Computed values

amorphous SiO2 with 4.1 OH per nm², carrying the product of O-H* + Mo(cht)(CO)3 → O-Mo(CO)3(cht·H)*, reaction Mo(CO)3(cht·H)* + H2 → MoH(CO)3* + cht·H2, 1.45 nm² supercell, gas pressure 10 Pa by transition-state theory on rev-vdW-DF2//r2SCAN+rVV10 (remark: not checked against measurements; one patch of a glass that a learned potential made; the slab has a lower form) -> Arrhenius activation energy referenced to the adsorbed state at 250 °C 1.13 eV, common logarithm of the forward reaction rate coefficient (per second, from the adsorbed state) at 250 °C -0.4, log k_b (base 10, backward reaction, s⁻¹) at 250 °C 6.0, Arrhenius activation energy for product desorption into the gas phase at 250 °C 0.95 eV, lg(k_des/s⁻¹) for gaseous product desorption, T = 250 °C 9.5, log10 γ (γ = reaction probability per collision) at 250 °C -13.4